Computed values

At the r2SCAN level, GdHg4Cd3 in Im-3m shows an E_f of -0.16 eV atom⁻¹. At the r2SCAN level, K2Li4UO6 in P-3m1 shows an E_f of -2.31 eV atom⁻¹.